First-principles data

1. Ti2CO (space group P4/mmm): MACE-MPA-0 (machine-learned potential) shear modulus (Hill average) 167.8 GPa, Young's modulus (Hill average) 418.2 GPa, energy of mixing from TiC and TiO in the Fm-3m structure -141.1 meV/atom, Poisson's ratio (Hill average) 0.246, longitudinal speed of sound in a polycrystal 9.816 km/s, transverse speed of sound in a polycrystal 5.694 km/s
2. TiMoAlC (space group P63mc), (11-20) surface, 7.5 Å film: PBEsol surface energy 2.84 J/m²
3. hafnium antimonide (HfSb<sub>2</sub>) (space group I4/mcm, no. 140): LDA density of states within about 0.2 eV of the Fermi level 0.245 states/eV per atom
4. ZrS2Br2 (space group C2/m): rVV10 shear modulus (Hill average) 11.82 GPa, Young's modulus (Hill average) 30.38 GPa, Poisson's ratio (Hill average) 0.285
5. intermetallic Zr<sub>2</sub>FeAl<sub>3</sub> (space group R-3m, no. 166), V<sub>Fe</sub><sup>0</sup> defect, 24-atom cell, from the pure elements: MACE-MPA-0 (machine-learned potential) formation energy 1.49 eV
6. TiVO4 (space group I41md): WC (remark: doubtful: it includes the strain energy of another functional's geometry) formation energy -2.94 eV per atom
7. LiCoC<sub>4</sub>O<sub>4</sub> (space group P-43m, no. 215), Rh<sub>Co</sub> defect, 1 in 4: r²SCAN computed widest gap near the Fermi level 4.068 eV, computed gap between filled and empty levels 4.068 eV
8. Sr<sub>2</sub>MgTeO<sub>6</sub> (space group C2/m, no. 12), S<sub>O</sub> defect (5-fold site), 1 in 24: HSE06 substitution energy 3.94 eV
9. intermetallic CoPt<sub>5</sub> (space group Cmmm, no. 65): PBEsol bulk modulus 274 GPa
10. palladium silver boride (Pd<sub>6</sub>Ag<sub>2</sub>B) (space group Fm-3m, no. 225), V<sub>Ag</sub><sup>0</sup> defect, 36-atom cell: LAK (remark: doubtful) density of states within about 0.4 eV of the Fermi level 0.480 states/eV per atom
11. LiSrZnF6 (space group P312), (11-20) surface, 5.1 Å film: PBEsol surface energy 0.36 J/m²
12. ordered IrGa<sub>0.2</sub>Al<sub>0.8</sub> (space group P4/mmm, no. 123), Ga<sub>Al</sub><sup>0</sup> defect (site 2 of 2), 40-atom cell, from the pure elements: HSE06 (remark: doubtful: it includes the strain energy of another functional's geometry) formation energy 1.21 eV